Simulation summary

CuRh (R3̄m, #166) (1 + 1 superlattice) was studied in GGA-PBEsol, where its atomic volume equals 12.6 Å3/atom.
Within GGA-PBEsol, Cd₄S₃Se₃Zn₂ (Pm, #6) (1 + 1 superlattice) is found to have an atomic volume of 24.5 Å3/atom.